Computed values

Compound & Space group & Method & Elastic constant C44 [GPa] & Poisson's ratio (Hill average) \\
\hline
Co$_{3}$Pd$_{2}$ & P$\bar{6}$m2, No. 187 & MACE-MPA-0 (machine-learned potential) & 51.89 & 0.331 \\